compound; space group; case; theory; remark; result
Cs2NaTlF6; Fm-3m; holes; r²SCAN + SOC; The holes are so heavy that they may hop rather than move in bands, which the calculation assumes; "Seebeck coefficient at 600 K and a carrier concentration of 1e+18 cm⁻³ 904 μV K⁻¹; Seebeck coefficient at 600 K and a carrier concentration of 1e+19 cm⁻³ 706 μV K⁻¹; Seebeck coefficient at 600 K and a carrier concentration of 1e+20 cm⁻³ 507 μV K⁻¹; Seebeck coefficient at 600 K and a carrier concentration of 1e+21 cm⁻³ 308 μV K⁻¹"
Sr2SeS; R-3m; -; r²SCAN+rVV10; -; "high-frequency edge of the phonon DOS 269 cm-1; highest Γ-point LO phonon wavenumber 269 cm-1; mean vibrational frequency 141 cm-1; Debye temperature from the mean phonon frequency 271 K; widest phononic band gap 0 cm-1; zero-point energy 26.2 meV atom⁻¹"